DFT results

According to HSE06 with spin-orbit coupling where it matters, at 300 K, CdAl4As4Se in R3m has a hole density-of-states effective mass (HSE06) of 0.63 m_0.
According to HSE06 with spin-orbit coupling where it matters, at 300 K, CuPt-ordered InGaP2 in R3m has a hole density-of-states effective mass (HSE06) of 0.54 m_0.
According to HSE06 with spin-orbit coupling where it matters, at 300 K, Cu2GeTe2Se in Cmc21 has a hole density-of-states effective mass (HSE06) of 0.60 m_0.
According to HSE06 with spin-orbit coupling where it matters, at 300 K, pyrite-type ruthenium disulfide in Pa-3 has a hole density-of-states effective mass (HSE06) of 9.22 m_0.
According to HSE06 with spin-orbit coupling where it matters, at 300 K, GaAl4Sb5 in Imm2 has a hole density-of-states effective mass (HSE06) of 0.51 m_0.
According to HSE06 with spin-orbit coupling where it matters, at 300 K, CdAsP in Pna21 (carriers: holes) has a hole density-of-states effective mass (HSE06) of 2.84 m_0.
According to HSE06 with spin-orbit coupling where it matters, at 300 K, GaAlAsP in R3m has a hole density-of-states effective mass (HSE06) of 0.55 m_0.
At the HSE06 with spin-orbit coupling where it matters, at 300 K level, LuAgSe2 in P212121 shows a hole density-of-states effective mass (HSE06) of 0.58 m_0.
According to HSE06 with spin-orbit coupling where it matters, at 300 K, CuPtSbS3 in P212121 has a hole density-of-states effective mass (HSE06) of 1.47 m_0.
At the HSE06 with spin-orbit coupling where it matters, at 300 K level, zinc-blende gallium nitride shows a hole density-of-states effective mass (HSE06) of 2.42 m_0.
At the HSE06 with spin-orbit coupling where it matters, at 300 K level, In8Al23BiP32 in P-42m (carriers: holes) shows a hole density-of-states effective mass (HSE06) of 1.64 m_0.
At the HSE06 with spin-orbit coupling where it matters, at 300 K level, AgZn2InTe4 in I-4 (carriers: holes) shows a hole density-of-states effective mass (HSE06) of 0.71 m_0.
At the HSE06 with spin-orbit coupling where it matters, at 300 K level, Cu3SnP7 in P21/m shows a hole density-of-states effective mass (HSE06) of 1.02 m_0.
At the HSE06 with spin-orbit coupling where it matters, at 300 K level, Ag2HgGeTe3S in P1 (carriers: holes) shows a hole density-of-states effective mass (HSE06) of 0.48 m_0.
According to HSE06 with spin-orbit coupling where it matters, at 300 K, ZnHfN2 in P3m1 has a hole density-of-states effective mass (HSE06) of 0.62 m_0.
According to HSE06 with spin-orbit coupling where it matters, at 300 K, trechmannite (AgAsS2) has a hole density-of-states effective mass (HSE06) of 5.08 m_0.
According to HSE06 with spin-orbit coupling where it matters, at 300 K, CaCd2P2 in P-3m1 has a hole density-of-states effective mass (HSE06) of 0.70 m_0.
At the HSE06 with spin-orbit coupling where it matters, at 300 K level, half-Heusler NbRuSb shows a hole density-of-states effective mass (HSE06) of 2.03 m_0.
At the HSE06 with spin-orbit coupling where it matters, at 300 K level, InAl3As4 in P-43m shows a hole density-of-states effective mass (HSE06) of 0.99 m_0.
According to HSE06 with spin-orbit coupling where it matters, at 300 K, RuAsTe in P21/c has a hole density-of-states effective mass (HSE06) of 0.73 m_0.
According to HSE06 with spin-orbit coupling where it matters, at 300 K, MgGeAs2 in I-42d has a hole density-of-states effective mass (HSE06) of 0.31 m_0.
At the HSE06 with spin-orbit coupling where it matters, at 300 K level, chalcopyrite CuAlSe2 in I-42d shows a hole density-of-states effective mass (HSE06) of 0.76 m_0.
At the HSE06 with spin-orbit coupling where it matters, at 300 K level, AgMg2InTe4 in I-42m shows a hole density-of-states effective mass (HSE06) of 1.04 m_0.
At the HSE06 with spin-orbit coupling where it matters, at 300 K level, Cu2CdGeTe2S2 in Fmm2 (carriers: holes) shows a hole density-of-states effective mass (HSE06) of 0.51 m_0.
According to HSE06 with spin-orbit coupling where it matters, at 300 K, InSiSe3 in P-31m has a hole density-of-states effective mass (HSE06) of 3.28 m_0.
At the HSE06 with spin-orbit coupling where it matters, at 300 K level, Mg2HgZnSe4 in I-42m shows a hole density-of-states effective mass (HSE06) of 1.07 m_0.
At the HSE06 with spin-orbit coupling where it matters, at 300 K level, Ga2GeTe4 in I-4 shows a hole density-of-states effective mass (HSE06) of 1.76 m_0.
At the HSE06 with spin-orbit coupling where it matters, at 300 K level, InGaO3 II shows a hole density-of-states effective mass (HSE06) of 7.53 m_0.
At the HSE06 with spin-orbit coupling where it matters, at 300 K level, CdBe2Se3 in Fdd2 shows a hole density-of-states effective mass (HSE06) of 0.66 m_0.
At the HSE06 with spin-orbit coupling where it matters, at 300 K level, zinc-blende aluminum antimonide shows a hole density-of-states effective mass (HSE06) of 0.61 m_0.
At the HSE06 with spin-orbit coupling where it matters, at 300 K level, In7AlSb8 in F-43m shows a hole density-of-states effective mass (HSE06) of 0.52 m_0.
At the HSE06 with spin-orbit coupling where it matters, at 300 K level, InGaBr3 in P21/c shows a hole density-of-states effective mass (HSE06) of 3.01 m_0.